DFT results

Q: What does PBE0-D3(BJ) give for the gas-phase reaction B(OEt)3 + H2S → B(OEt)2(SH) + EtOH?
A: The magnitude of the imaginary vibrational frequency at the first-order saddle point is 767 cm⁻¹, the breaking S-H bond length in the transition state is 1.729 Å, the breaking B-O bond length in the transition state is 1.519 Å, the r‡(O···H), forming is 1.132 Å and the r‡(B···S), forming is 2.384 Å.

Q: What does PBE0-D3(BJ) give for the gas-phase reaction Ir(acac)3 + H2 → IrH(acac)2 + Hacac (acac: acetylacetonato)?
A: The magnitude of the imaginary vibrational frequency at the first-order saddle point is 439 cm⁻¹, the H···H separation in the TS geometry for the bond undergoing cleavage is 0.765 Å, the breaking Ir-O bond length in the transition state is 2.742 Å, the r‡(O···H), forming is 1.840 Å and the r‡(Ir···H), forming is 2.222 Å.